monoclinic W-Pt-Ni compound WPt2Ni2 [C2/m], neutral vacant W site, 30-atom cell, μ_i = μ_i(pure element) / DFT (PBEsol) / E_f 3.34 eV
monoclinic Ge3Se2Te [P21/m], (010) surface plane, slab thickness = 4.0 Å / DFT (PBEsol) / ionization potential 5.10 eV
hexagonal uranium nickel phosphide (U2Ni12P7) [P-6], substitutional Hf on the U site (18-fold site), site fraction 1/4 / DFT (PBEsol) / unit-cell parameter a 8.935 Å / cell length c 3.614 Å / ⟨d⟩ from the doped site to its 18 NNs 2.936 Å / atomic volume change ΔΩ/Ω_0 -1.026 %
tetragonal iron silicide (FeSi2) [P4/mmm] / DFT (PBEsol) / unit-cell parameter a 2.678 Å / cell length c 5.110 Å [experiment: a = 2.69 Å (ζ, tP3)]